{"formula": "InAl₃As₄", "sg": "#38", "case": "lattice fixed to that of InAl₃P₄", "xc": "DFT-r2SCAN", "computed smallest direct gap [eV]": 1.483}
{"formula": "LiSn₂I₅", "sg": "#5", "case": "+2% axial strain in the [100] direction", "xc": "DFT-r2SCAN", "computed smallest direct gap [eV]": 1.653}
{"formula": "NaCuS", "sg": "#194", "xc": "DFT-PBEsol", "computed smallest direct gap [eV]": 0.310}
{"formula": "wurtzite-derived Mg₂PN₃", "xc": "DD-r2SCANH", "computed smallest direct gap [eV]": 6.842}
{"formula": "AgZn2GaSe4", "sg": "I-42m", "case": "+1.2% uniaxial strain along [110]", "xc": "MS0", "computed smallest direct gap [eV]": 1.064}
{"formula": "HfSi3C4", "sg": "P-4m2", "xc": "DFT-HSE06", "computed smallest direct gap [eV]": 1.752}
{"formula": "Rb₂CaCl₂I₂", "sg": "#139", "case": "under 3 GPa pressure", "xc": "DFT-PBEsol", "computed smallest direct gap [eV]": 4.047}
{"formula": "MgGaAlO₄", "sg": "#74", "case": "lattice fixed to that of MgInAlO₄", "xc": "DFT (LDA)", "computed smallest direct gap [eV]": 3.132}
{"formula": "Ba₂LiO₂Br", "sg": "#166", "case": "lattice fixed to that of Sr₂LiO₂Br", "xc": "HISS+SOC", "computed smallest direct gap [eV]": 5.804}
{"formula": "Ag₃SiF₇", "sg": "#8", "xc": "DFT-HSE06", "computed smallest direct gap [eV]": 3.178}
{"formula": "InAuI₂", "sg": "#12", "case": "-1% axial strain in the [100] direction", "xc": "DFT-HSE06", "computed smallest direct gap [eV]": 1.981, "energy relative to the unstrained cell [meV/atom]": 0.029, "uniaxial stress, positive in tension [GPa]": -0.024}
{"formula": "HgZn₅Te₆", "sg": "#156", "xc": "PBE0", "computed smallest direct gap [eV]": 1.995}
{"formula": "La₂Pd₂O₅", "sg": "#84", "case": "[001]–[110] shear strain: +3%", "xc": "r2SCAN50+SOC", "computed smallest direct gap [eV]": 6.660}
{"formula": "BaZnCO₃F₂", "sg": "#176", "xc": "r2SCAN+D4", "computed smallest direct gap [eV]": 5.830}
{"formula": "wurtzite indium(III) antimonide", "xc": "DFT-HSE06", "computed smallest direct gap [eV]": 0.272, "experimental value": "InSb (zincblende, F-43m): band gap = 0.17 eV (300 K)"}
{"formula": "CsYCdBr₆", "sg": "#149", "xc": "PBE0-1/3", "computed smallest direct gap [eV]": 5.986, "shear modulus (Hill average) [GPa]": 4.60, "Young's modulus (Hill average) [GPa]": 12.21, "elastic constant C11 [GPa]": 24.05, "elastic constant C12 [GPa]": 11.81, "elastic constant C13 [GPa]": 8.21}